Simulation summary

formula, space group, case, method, remark, result
the gas-phase dissociation PBr → P + Br, -, -, CCSD(T)//ωB97X-D3(BJ), not checked against measurements, bond dissociation energy at 0 K 2.60 eV
gaseous TaCl3, -, -, PBE0-D3(BJ), a ground state's spin is unsure, μ 0.36 D; HOMO eigenvalue -5.91 eV; computed E_gap (HOMO-LUMO) 3.30 eV; zero-point vibrational energy 8.3 kJ/mol; S°(298 K) 343 J/(mol K); harmonic ν̃ of the most intense IR band 380 cm-1
Si2ON2, Cmc21, P on O's site, HSE06, the carriers may be the host's own; a charge may not be stable; not checked against measurements, most positive thermodynamically stable charge state 3 e
dication [Ti(NH2O)(OH)(H2O)4]²⁺ in water, -, "distorted pentagonal bipyramidal, singlet, ligand bound by 1 O on N and 1 amine N; ligand, in any protonation state: hydroxylamine", B3LYP-D4/C-PCM with no outer waters, -, d(O–H) of the most positively charged hydrogen 0.972 Å; ZPE 381.0 kJ/mol; number of atoms coordinated to Ti 7
"amorphous mixed oxide of indium, gallium and zinc in the atomic proportions 3:1:2", -, "Ga atom (bonded to 4 O at 1.81 to 1.88 Å) (the higher in coupling of 2 such), no defects, quench #4", r²SCAN, such values missed their lab check; a learned potential made the glass, ⁷¹Ga quadrupole coupling C_Q (eQV_zz/h) 18.6 MHz; quadrupolar asymmetry 0.39
a-InGaZnO4, -, "O atom (bonded to 1 In, 1 Ga and 2 Zn; 3.28 Å from the defect) at an O vacancy (charge +2; the missing O was bonded to 1 Ga and 2 Zn; nearest metals Zn at 2.6 Å, Zn at 2.8 Å, Zn at 2.9 Å, Ga at 2.9 Å and Ga at 3.5 Å)", r²SCAN, "not checked against measurements; a learned potential made the glass; without the cell's charged background, about 0.2 eV higher per unit of positive charge; with the core hole its sign may differ", "ΔEB(O 1s, initial state) with respect to the pristine-film O average 0.66 eV; initial-state O 1s core-level shift (CLS) from the same atom's binding energy in the pristine structure 0.12 eV"
an isolated pair of neutral La and Lu atoms, -, "lowest electronic state found, relative to the separate atoms", scalar-relativistic CCSD(T), not checked against measurements, interaction potential at an internuclear distance of 0.6 Å 2259.1 eV; interaction potential at an internuclear distance of 0.7 Å 1282.6 eV; interaction potential at an internuclear distance of 0.8 Å 758.2 eV; interaction potential at an internuclear distance of 0.9 Å 467.7 eV; interaction potential at an internuclear distance of 1 Å 297.3 eV; interaction potential at an internuclear distance of 1.1 Å 191.8 eV
"Co–Kr pair (neutral atoms, isolated)", -, "lowest electronic state found, relative to the separated-atom limit", scalar-relativistic PBE0, not checked against measurements, interaction potential at an internuclear distance of 0.25 Å 9962.4 eV; interaction potential at an internuclear distance of 0.3 Å 6592.4 eV; interaction potential at an internuclear distance of 0.35 Å 4377.4 eV; interaction potential at an internuclear distance of 0.4 Å 2998.4 eV; interaction potential at an internuclear distance of 0.45 Å 2138.3 eV; interaction potential at an internuclear distance of 0.5 Å 1570.1 eV
cubic BP, -, "point defect Mo(B), net charge: +1, unpaired electrons: 2, free-carrier scattering omitted", r²SCAN + T-matrix and Boltzmann transport, this method missed its lab check on dopants that give free carriers; leaves out scattering by the defect's spin or reorientation, defect concentration for a 10% reduction in lattice thermal conductivity at room temperature 1.3e+18 cm^-3; defect concentration for a 50% reduction in lattice thermal conductivity at room temperature 2.4e+19 cm^-3
"a 3-atom Al cluster on TiN(111), with a full layer of NH in the places of the next N", -, unreacted with the surface, r²SCAN+rVV10, this method missed its lab check; an idealized termination, energy of the heaped or upright form less the flat-lying form 0.17 eV
single Re adatom on suspended graphene with a Stone–Wales (55-77) defect, -, -, r²SCAN+rVV10, not checked against measurements, through-plane migration barrier across the sheet from the landing site 3.34 eV
Al(CH3CH(CH2)CH3)2 adsorbed on Al/Ir-terminated IrAl(110), -, -, optB88-vdW//rev-vdW-DF2, the same calculation in rev-vdW-DF2 missed its lab check, "formation energy relative to Al(s), CH4(g) and H2(g) 2.66 eV"
the aqueous cleavage of the Y-O bond of Y(OH)2(H2O)-OSi(OH)3 (a cluster model of a silicate of Y) by HCl, -, "3 further explicit waters, etchant at 1 mol/L, its parts already together, a path on which the metal first binds the new group", B3LYP-D4/C-PCM, "this method missed its lab check; the metal has fewer neighbors than in many solids, so may react far more easily than its film; the metal may hold too few waters; ωB97M-V's barriers on metals are below measured ones; forms with a further bridge, which can be much lower, were left out", Gibbs free energy at 25 °C of the upper point relative to the lower point (points taken from the ωB97M-V barrier) 40.6 kJ/mol
interstitial O near the interface of amorphous Al2O3 on amorphous InGaZnO4, -, "2.3 Å into the amorphous Al2O3 from interface 1, bonded to 1 Al + 1 In + 1 O at charge +1, bonded to 2 Al + 1 In at charge -2, Fermi level at the VBM of amorphous InGaZnO4, against O2 molecules", HISS, one site in one model; includes a wider rearrangement of the stack; the defect moves or rebonds away from this site; not converged with the cell's size; not checked against measurements, formation energy (q = -1) 3.37 eV
the gas-phase reaction Mo(MeCp)(CO)2(NO) + Si(NH2)4 → Mo(NH2)(CO)2(NO) + Si(NH2)3(cyclo[C(CH3)CHCHCHCH]), -, second reactant: a molecular model of an amino group; surface modeled: silicon nitride, PBE0-D3(BJ)//ωB97X-D3(BJ), not checked against measurements, ΔHr(T = 298 K) 263.7 kJ/mol
Si dangling bond with two Si and one O back bonds near the Si(001)/HfO2 interface, -, "0.6 Å into the Si from interface 2, the lower (001) face of Si against HfO2, total charge +1, reaction: Si-H + H on an anion → bare Si + H2", HISS, one path at one site in one model; the reactants have a lower arrangement; the same calculation in HSE06 missed its lab check, forward reaction barrier 1.77 eV; energy change of the reaction (products minus reactants) 1.65 eV